Calculations on V12FeAl3 (space group Pmmm) with r²SCAN yield a saturation magnetisation μ_0M_s of 0.12 T and an electron spin polarisation at εF of -7 %.